First-principles data

Calculations on CsCoS2 (cesium cobalt sulfide) in Immm with HSE06 hybrid DFT yield a net moment of 1.00 μB/atom.